Computed values

Q: What does r²SCAN give for an additional O atom in a-ZrB2 (in one cell, at the highest saddle of the easiest endless path, with nearby atoms B 1.43, Zr 2.06, Zr 2.08 Å away) (remark: a learned potential made the glass)?
A: The imaginary vibrational frequency of O in the fixed host, lowest of three modes is 237 cm⁻¹, the ν2 of O (fixed host, ν1 ≤ ν2 ≤ ν3) is 562 cm⁻¹ and the wavenumber of the highest of three localised oxygen modes in a rigid host is 682 cm⁻¹.